First-principles data

Task: estimate the r²SCAN result for Ca2TaIr4Ga3 (P-4m2).
Answer: hyperbolic window width 0.00 eV and mean interband ε″ (800–2500 nm) 30

Task: estimate the r²SCAN result for BiPdNb (I4/mmm, no. 139).
Answer: hyperbolic window width 0.00 eV and mean interband ε″ (800–2500 nm) 32

Task: estimate the r²SCAN result for PdMgBa (Pnma, no. 62).
Answer: hyperbolic window width 0.00 eV and mean interband ε″ (800–2500 nm) 35

Q: What does r²SCAN give for AuAg3Ca3 (R-3, no. 148)?
A: The hyperbolic window width is 0.00 eV and the mean interband ε″ (800–2500 nm) is 42.

Task: estimate the r²SCAN result for La2RhPt3Ga4 (P-4m2).
Answer: hyperbolic window width 0.00 eV and mean interband ε″ (800–2500 nm) 41

Q: What does r²SCAN give for Sc2RuInC (P4/mmm)?
A: The hyperbolic window width is 0.00 eV and the mean interband ε″ (800–2500 nm) is 17.

Q: What does r²SCAN give for ZrVRh6 (P4/mmm)?
A: The hyperbolic window width is 0.00 eV and the mean interband ε″ (800–2500 nm) is 54.

Task: estimate the r²SCAN result for InHf2ScC (P4/mmm, no. 123).
Answer: hyperbolic window width 0.00 eV and mean interband ε″ (800–2500 nm) 5.7

Task: estimate the r2SCAN+rVV10 result for BiSrSb2 (P4/mmm, no. 123).
Answer: hyperbolic window width 0.00 eV and mean interband ε″ (800–2500 nm) 50

Task: estimate the r²SCAN result for BiMg3 (P63/mmc, no. 194).
Answer: hyperbolic window width 0.00 eV and mean interband ε″ (800–2500 nm) 53

Q: What does r²SCAN give for CuNi2Ba (R3m, no. 160)?
A: The hyperbolic window width is 0.02 eV and the mean interband ε″ (800–2500 nm) is 18.

Task: estimate the r²SCAN result for Sn2Al3AgCa3 (P-62m, no. 189).
Answer: hyperbolic window width 0.00 eV and mean interband ε″ (800–2500 nm) 30

Q: What does r²SCAN give for Sc2IrSi3 (Cm)?
A: The hyperbolic window width is 0.00 eV and the mean interband ε″ (800–2500 nm) is 42.

Task: estimate the r²SCAN result for ordered ZnIn0.5Ga1.5 (C2/m, no. 12).
Answer: hyperbolic window width 0.00 eV and mean interband ε″ (800–2500 nm) 78

Q: What does r²SCAN give for Pd3ZnIn2 (P4/mmm)?
A: The hyperbolic window width is 0.00 eV and the mean interband ε″ (800–2500 nm) is 15.

Task: estimate the r²SCAN result for AgPtLa (Pnma, no. 62).
Answer: hyperbolic window width 0.00 eV and mean interband ε″ (800–2500 nm) 37

Task: estimate the r²SCAN result for Ti4GeN2 (Cmcm, no. 63).
Answer: hyperbolic window width 0.00 eV and mean interband ε″ (800–2500 nm) 42

Task: estimate the r²SCAN result for ZnPdScY (P4mm, no. 99).
Answer: hyperbolic window width 0.00 eV and mean interband ε″ (800–2500 nm) 32

Task: estimate the r²SCAN result for ordered LaMg0.5Zn1.5Cu2 (P-4m2, no. 115).
Answer: hyperbolic window width 0.00 eV and mean interband ε″ (800–2500 nm) 48

Task: estimate the r²SCAN result for Au2Y5Si2 (Cmce, no. 64).
Answer: hyperbolic window width 0.00 eV and mean interband ε″ (800–2500 nm) 33

Task: estimate the r²SCAN result for Al4La3Ge4 (C2/m, no. 12).
Answer: hyperbolic window width 0.00 eV and mean interband ε″ (800–2500 nm) 46

Task: estimate the r²SCAN result for Zn5ZrMg4 (P4/mmm, no. 123).
Answer: hyperbolic window width 0.00 eV and mean interband ε″ (800–2500 nm) 70

Task: estimate the r²SCAN result for Cu3Sr2 (Cmcm, no. 63).
Answer: hyperbolic window width 0.00 eV and mean interband ε″ (800–2500 nm) 27

Task: estimate the r²SCAN result for Sr5AgGa2 (I4/mcm).
Answer: hyperbolic window width 0.00 eV and mean interband ε″ (800–2500 nm) 30

Task: estimate the r²SCAN result for Zn4Rh2Mg3 (C2/m, no. 12).
Answer: hyperbolic window width 0.00 eV and mean interband ε″ (800–2500 nm) 32

Q: What does r²SCAN give for LaNi2SnSb (P4/nmm)?
A: The hyperbolic window width is 0.00 eV and the mean interband ε″ (800–2500 nm) is 28.

Q: What does r²SCAN give for Ag2PSe4 (Cmcm, no. 63)?
A: The hyperbolic window width is 0.80 eV and the mean interband ε″ (800–2500 nm) is 3.3.

Q: What does r²SCAN give for CuLa5 (P4/mmm, no. 123)?
A: The hyperbolic window width is 0.00 eV and the mean interband ε″ (800–2500 nm) is 47.

Q: What does r²SCAN give for Au5Sc4Sr (P4/mmm, no. 123)?
A: The hyperbolic window width is 0.00 eV and the mean interband ε″ (800–2500 nm) is 29.

Q: What does r²SCAN give for Mg6ZnSn (Amm2)?
A: The hyperbolic window width is 0.00 eV and the mean interband ε″ (800–2500 nm) is 80.

Q: What does r²SCAN give for CaPd4ZnSn2 (R-3m)?
A: The hyperbolic window width is 0.00 eV and the mean interband ε″ (800–2500 nm) is 16.

Q: What does r²SCAN give for Ca3YIn2 (Pmc21)?
A: The hyperbolic window width is 0.00 eV and the mean interband ε″ (800–2500 nm) is 32.